Calculated properties

Task: estimate the r2SCAN ΔSCF on r2SCAN+rVV10 geometries result for an O atom (in C6H18N3O3Sn; bonded to 2 O) of the adsorbed product of the step O-Sn(NMe2)3* + O3 → O-Sn(NMe2)2(NMeCH2-OOOH)* (earlier: Sn(NMe2)4 binds at O-H and loses NMe2 as HNMe2) on (101) face of alpha-cristobalite SiO2 carrying 4.9 hydroxyls per square nanometre as single silanols (areal coverage of 0.61 per square nanometer) (remark: its lab check passed, but had no case like this; the product may have lower forms).
Answer: initial-state part of BE(O 1s) − BE(substrate O 1s) 3.42 eV

Q: What does PBEsol on rescaled r2SCAN geometries give for interstitial O in TiSi2 (Cmcm) (under 1 bar each of H2O and H2, if no compound forms) (remark: not checked against measurements)?
A: The log₁₀ solubility of O (O/host atomic ratio) at 100 °C is -26.5, the log₁₀ solubility of O (O/host atomic ratio) at 400 °C is -15.8 and the log₁₀ solubility of O (O/host atomic ratio) at 800 °C is -10.6.

Q: What does r2SCAN meta-GGA give for an O atom (bonded to 3 In; 3.19 Å from the defect) at interstitial H (charge -1; as a hydroxyl; nearest metals In at 2.7 Å, In at 2.8 Å, In at 2.8 Å, Ga at 2.8 Å and Ga at 2.9 Å) in low-density a-InGaZnO4 (ρ = 4.75 g/cm³) (remark: not checked against measurements; a learned potential made the glass; it may ionize in a larger cell; metals trap two of the electrons, and in HSE06 such forms are almost never as stable as charge +1; includes a lasting rearrangement of the glass; without the cell's charged background, about 0.2 eV higher per unit of positive charge; with the core hole its sign may differ)?
A: The initial-state oxygen 1s core-electron binding energy minus its mean value in the film without defects is -0.04 eV and the O 1s BE shift (initial state only, same atom, defective minus pristine) is 0.09 eV.

Task: estimate the HSE06 on r2SCAN+rVV10 geometries result for a free-standing (110) slab of monoclinic (P21/c) ZrO2 with 8 cation layers (ε_xx = ε_yy = -3%, clean slab) (remark: not checked against measurements).
Answer: surface formation energy (mean of both faces, relative to the equally strained crystal) 1.51 J m-2, energy difference ΔE relative to the undeformed monoclinic (P21/c) bulk crystal 499.7 meV per cation, E_bulk(parent crystal, same strain) − E_bulk(monoclinic P21/c, unstrained) 72.1 meV per cation and abs(E_vac(top face) − E_vac(bottom face)) 0.00 eV

Task: estimate the optB88-vdW//rev-vdW-DF2 result for Mo(CH3NCH2)(N(CH3)2)3 adsorbed on Mo(111) (remark: the same calculation in rev-vdW-DF2 missed its lab check; some starts fell apart, so it may be short-lived).
Answer: formation energy referenced to solid Mo and gas-phase CH4, NH3 and H2 4.86 eV

Task: estimate the PBEsol on HSE06 geometries result for a nearest-neighbor H_i–B_Si pair in beta-Si3N4 (P63/m, hexagonal) (charge -1, spin 1/2, about C1 symmetry, nucleus: Si with 4 N at 1.73 to 1.76 Å, 2.57 Å from the atom with the most spin) (remark: this charge is never the stable one).
Answer: net unpaired spin inside the atomic Voronoi polyhedron -0.001 electrons

Q: What does PBEsol ΔSCF on r2SCAN+rVV10 geometries give for a surface Ru atom (bonded to 9 Ru, and to Hf of the adsorbate; level with the adsorbate-free surface's top heavy atom) beside reacted HfCp2Me2 (split into C11H13Hf (on Ru) and CH3 (on Ru)) on uncovered (0001) face of ruthenium (areal coverage of 0.99 per square nanometer) (remark: its lab check passed, but had no case like this; other products may be lower)?
A: The Ru 3d5/2 core-level binding energy relative to E_F (calibrated against one experimental peak) is 279.54 eV and the Ru 3d5/2 CLS relative to the substrate component is -0.45 eV.

Task: estimate the HSE06-D3(BJ)//r2SCAN+rVV10 result for the reaction Hf* + 4 F* + SiBr4(g) → Hf vacancy + HfF3Br(g) + SiFBr3(g) at a top Hf atom (originally bonded to already come out onto the surface, 6.3 Å from its site, and has 6 F) on fluorinated (-111)-oriented slab of monoclinic HfO2 with 18.3 × 10¹⁴ fluorine atoms per cm² (with surface reconstruction, 1.31 nm² surface cell) (remark: r2SCAN+rVV10 missed its lab check on which materials etch; the surface has many rebuilt forms, and lower ones may exist; the surface is metastable, as it has a lower form).
Answer: net reaction energy per atom removed 2.34 eV

Q: What does r2SCAN-D4//ωB97X-D3(BJ) give for the gas-phase ion-pair formation e⁻ + Sn(NEtMe) → Sn⁻ + NEtMe⁺ (rearranged) + e⁻ (remark: not checked against measurements)?
A: The thermochemical onset at 0 K is 6.41 eV.

Q: What does r2SCAN-D4/SMD//B3LYP-D4 with no outer waters give for the formation of [Cu(NO3)(H2O)5]⁺ from [Cu(H2O)6]²⁺ and NO3⁻ with release of H2O in aqueous solution (ligand, in any protonation state: nitrate) (remark: the same calculation in ωB97M-V/SMD missed its lab check; the method's mean absolute error on like measurements is 8.8 log units)?
A: The log10 of the stability constant at 25 °C is 3.8.

Q: What does r2SCAN+rVV10 give for the etch step (*Si)2(*SiF)Si• + CH3F(g) → (*Si)2(*SiF)SiF + CH3(g) (the dangling bond taking F from CH3F) on Si(100)-(2×1), with one F on each dimer atom (1.18 nm² cell)?
A: The zero-point correction to the adsorption energy before reaction is 0.04 eV and the ΔZPE of reaction (separated reactants → separated products) is -0.18 eV.

Q: What does PBE0-D3(BJ)//ωB97X-D3(BJ) give for cleavage of the TeOF2–F bond in gas-phase TeOF3 (remark: not checked against measurements)?
A: The bond dissociation energy (BDE) at 0 K is 1.91 eV.

Q: What does PBE0-D3(BJ) give for the gas-phase reaction Y(OEt)3 + NH3 → Y(NH2)(OEt)2 + EtOH (remark: not checked against measurements)?
A: The ΔH_298K for the reaction is 78.4 kJ mol⁻¹ and the ΔS(298 K, 1 bar) for the reaction is 18 J/(mol K).

Task: estimate the r2SCAN meta-GGA result for F on O's site next to a vacancy of Al in α-Al2O3 (R-3c) (charge -2).
Answer: Bader charge on a single Al atom at 5.7 Å from the defect centre 2.50 e and Bader charge on a single Al atom at 5.8 Å from the defect centre 2.50 e

Q: What does rev-vdW-DF2 give for an adlayer of Me-amd on Al-terminated RuAl(100) (1.07 nm² cell, Me-amd: N,N'-dimethylacetamidinate)?
A: The electron work function at a surface coverage of 3.7 nm⁻² is 1.81 eV and the average Bader charge per adsorbate at a coverage of 3.7 nm⁻² is -1.01 e.

Q: What does r2SCAN + a Boltzmann size-effect model give for Pt2Mo-type Ni2V (monocrystalline with (010) top facet, current flow in the plane of that facet and normal to [100], zero surface specularity) (remark: not checked against measurements; its bulk resistivity comes from a calculation that missed its lab check)?
A: The ρ(295 K) of a square wire, w = h = 5 nm is 104 μΩ-cm, the ρ(295 K) of a square wire, w = h = 10 nm is 72.8 μΩ-cm and the ρ(295 K) of a square wire, w = h = 20 nm is 57.3 μΩ-cm.

Task: estimate the r2SCAN+rVV10 on rescaled rev-vdW-DF2 geometries result for Ni/Si-terminated NiSi(111) with one Si atom 0.3 Å below the surface replaced by B (indices refer to a cell with b < a < c) (remark: the same calculation in rev-vdW-DF2 missed its lab check on pure metals).
Answer: substitution energy of B for Si (B referenced to gas-phase BH3 minus 3/2 H2, Si to solid Si) 0.44 eV and energy of segregation from the corresponding site 4.9 Å deep to this site (negative if favorable) 0.09 eV

Q: What does r2SCAN with semicore states give for a Zn atom (bonded to 5 O at 1.92 to 2.37 Å) in amorphous multicomponent oxide with In, Ga and Zn cations in a mole ratio of 1:2:1 (defect-free, melt-quenched sample 3) (remark: such values missed their lab check; a learned potential made the glass)?
A: The electric quadrupole interaction constant C_Q(⁶⁷Zn) is -19.5 MHz.

Q: What does PBEsol ΔSCF on r2SCAN+rVV10 geometries give for a C atom (bonded to O, and to Ir of the surface) of intact adsorbed Mo(CO)6 on Ir(111)-(2×2)-O (θ = 1/4, fcc sites) (areal coverage of 0.98 per square nanometer) (remark: not checked against measurements; partly dissociated, with a bond stretched by over 18%; at best metastable, as a reacted form is lower; a bond of the surface opens)?
A: The C 1s core-level shift (work function of the adsorbate-free surface added) with respect to C bound to O and Mo in gaseous molybdenum hexacarbonyl is -1.51 eV.

Q: What does harmonic transition-state theory on rev-vdW-DF2 give for the reaction of adsorbed Ti(C2H5)I3 with adsorbed H to form adsorbed TiI3 and adsorbed C2H6 on the Al-terminated (110) facet of Al3Ti (remark: this method missed its lab check on barriers)?
A: The log10 k_fwd (s⁻¹ per site, unit coverages) at 200 °C is 3.7, the log10 k_fwd (s⁻¹ per site, unit coverages) at 300 °C is 5.5, the log10 k_fwd (s⁻¹ per site, unit coverages) at 400 °C is 6.7 and the base-10 logarithm of the per-site reverse rate constant in s⁻¹ at 300 °C and unit coverages is -0.8.

Task: estimate the PBE0-D3(BJ) result for the gas-phase reaction Sn(iPr)4 → SnH(iPr)3 + propene (remark: not checked against measurements).
Answer: ΔH_298K for the reaction 101.0 kJ mol⁻¹ and ΔS(298 K, 1 bar) for the reaction 185 J/(mol K)

Q: What does a collision-limit estimate on ωB97M(2)//PBE0-D3(BJ) give for the gas-phase reaction SiH3(OCH2CF3) → SiH3 + OCH2CF3 (remark: not checked against measurements)?
A: The common logarithm of an upper bound on the high-pressure-limit rate constant in s⁻¹ at 200 °C is -32.9, the common logarithm of an upper bound on the high-pressure-limit rate constant in s⁻¹ at 300 °C is -23.8 and the common logarithm of an upper bound on the high-pressure-limit rate constant in s⁻¹ at 400 °C is -17.5.

Task: estimate the transition-state theory on r2SCAN+rVV10 result for the reaction Mo(MeCp)(CO)2(NO) → Mo(MeCp)(CO)(NO)* + CO (Mo(MeCp)(CO)2(NO) = dicarbonyl(methylcyclopentadienyl)(nitrosyl)molybdenum) on amorphous TiO2 with 4.1×10¹⁴ OH/cm² (10 Pa gas pressure, 1.46 nm² cell) (remark: this method missed its lab check on sticking probabilities; one patch of a glass that a learned potential made; with estimated vibrations).
Answer: base-10 logarithm of the Arrhenius A factor for reaction from the adsorbed precursor state in s⁻¹ at 250 °C 12.1 and base-10 logarithm of the unimolecular rate constant from the adsorbed state in s⁻¹ at 250 °C -0.9

Task: estimate the LAK on r2SCAN geometries result for a Zn atom (bonded to 4 O; 3.59 Å from the defect) at an O vacancy holding one H (charge +1; as H on metal; the missing O was bonded to 2 Ga and 1 Zn; nearest metals Zn at 1.9 Å, Ga at 1.9 Å, Ga at 1.9 Å, Ga at 3.2 Å and Ga at 3.4 Å) in amorphous multicomponent oxide with In, Ga and Zn cations in a mole ratio of 1:1:4 (remark: such values missed their lab check; a learned potential made the glass).
Answer: electric quadrupole interaction constant C_Q(⁶⁷Zn) -18.4 MHz

Q: What does DLPNO-CCSD(T)/CBS//B3LYP-D4 plus ωB97M-V/SMD solvation give for HF-mediated Si–N bond cleavage in the Si(OH)3-NHSiH3 cluster model of SiN_x in water (associative pathway, 3 additional explicit waters, etchant concentration 1 mol/L) (remark: this method missed its lab check; ωB97M-V's Si-N barriers are far below those from measured etch rates)?
A: The maximum Gibbs energy rise from the reactants or any minimum to a later transition state at 25 °C is 53.7 kJ mol⁻¹ and the lg(k/s⁻¹) per bond from Eyring theory at 25 °C and c(etchant) = 1 mol/L is 3.4.

Q: What does binary-encounter-Bethe (BEB) theory on Hartree-Fock orbitals with an ωB97M-V threshold give for gaseous YCl2(SMe) (name: dichloro(methanethiolato)yttrium) (remark: not checked against measurements; Hartree-Fock's electronic state may differ from DFT's)?
A: The electron-impact ionisation rate coefficient for Maxwellian electrons at kT = 2 eV is 4.9e-16 m³/s, the electron-impact ionisation rate coefficient for Maxwellian electrons at kT = 3 eV is 4e-15 m³/s, the electron-impact ionisation rate coefficient for Maxwellian electrons at kT = 5 eV is 2.5e-14 m³/s and the electron-impact ionisation rate coefficient for Maxwellian electrons at kT = 10 eV is 1.3e-13 m³/s.

Task: estimate the r2SCAN ΔSCF result for the Y_Hf defect in ordered Hf0.5Zr0.5O2 (Pc, monoclinic) (polar orthorhombic phase, Hf and Zr in alternate (001) planes, charge -1, atom: Hf with 7 O at 2.00 to 2.27 Å, 3.8 Å from the defect) (remark: such values missed their lab check, which had only other elements; the frozen core may make Hf's shifts 10 to 20% too large).
Answer: ΔBE(Hf 4f) vs. defect-free bulk -0.21 eV, initial-state contribution to the Hf 4f core-level shift relative to the perfect crystal -0.21 eV and final-state contribution to the Hf 4f core-level shift relative to the perfect crystal 0.00 eV

Task: estimate the r2SCAN+rVV10 result for polar orthorhombic (Pca21) Hf0.25Zr0.75O2 with Gd on 12.5% of the cation sites and compensating vacancies on 3.12% of the O sites (stress-free, one quasi-random Zr21Hf7Gd4O62 cell, single domain, axis 1 the long one and 3 along the polarization as counted from fluorite) (remark: not checked against measurements; the polar phase is strongly distorted; a more distorted form of the stress-free polar phase is lower; uncertain, as one strain is very soft; linear only in small strains; functionals disagree widely).
Answer: d33 -1.7 pm/V

Task: estimate the HSE06 on r2SCAN geometries result for P-site As at the 90° In-core Shockley partial in InP (F-43m, cubic) (Burgers vector 1/6⟨112⟩, line along ⟨110⟩, glide plane (111), core structure: glide set, with the double-period reconstruction, one defect per 16.7 Å of line) (remark: the same calculation in r2SCAN missed its lab check in Si).
Answer: binding energy to the dislocation (positive = attractive) at a Fermi level 0.82 eV above the VBM 0.18 eV and binding energy to the dislocation (positive = attractive) at a Fermi level 1.35 eV above the VBM 0.18 eV

Q: What does r2SCAN+rVV10 give for the reaction Al* + 3 F* + 2 HBr(g) → Al vacancy + AlFBr2(g) + 2 HF(g) at a top Al atom (originally bonded to 5 F) on amorphous AlF3 (1.39 nm² cell) (remark: this method missed its lab check on which materials etch; one site of one small amorphous model)?
A: The net reaction energy per atom removed is 4.83 eV.

Q: What does RPBE//rev-vdW-DF2 give for RhCl3(ad) + SiH3(ad) → RhCl2(ad) + SiH3Cl(ad) on RhSi(011) (MnP prototype, Si termination, b < a < c) (remark: further bonds break past the saddle)?
A: The activation barrier from reactants adsorbed at infinite separation is 0.27 eV.

Q: What does HSE06 on r2SCAN geometries give for β-Ga2O3 (C2/m) with Si on 4.17% of the Ga sites (1.6×10²¹ cm⁻³) (periodic array of neutral dopants, site beside 4 O, at the undoped r2SCAN lattice, site symmetry m, no spin-orbit coupling) (remark: not checked against measurements)?
A: The band velocity at the Fermi surface normalized to the undoped band's (corrected for the dopant array's band folding) is 1.02, the spectral weight of the unfolded band at the Fermi surface is 98 %, the projection of the band onto Si atoms at the Fermi surface is 0.8 % and the projection of the pristine host band onto the atom the dopant replaces, at the Fermi surface is 2.0 %.